Calculated properties

scandium iron germanide Sc2Fe6Ge3 (space group P-62m) by r2SCAN -> magnetization M 0.00 Bohr magnetons per atom
CoNi14Zn intermetallic (space group Amm2) by r2SCAN -> magnetization M 0.71 Bohr magnetons per atom